Simulation summary

Q: What does HSE06 give for H3B3O6 (space group Pnma)?
A: The calculated E_g is 8.2 eV.

Task: estimate the HSE06 result for Br₆CeSc (space group P3̄1m, No. 162).
Answer: calculated E_g 3.5 eV

Task: estimate the HSE06 result for Fr₂P₂S₆ (space group Immm, No. 71).
Answer: calculated E_g 3.0 eV

When CsGeS5Ta (triclinic) is measured, the band gap is 1.99 eV.
Q: What does HSE06 give for CsGeS₅Ta (space group P1̄, No. 2)?
A: The calculated E_g is 1.7 eV.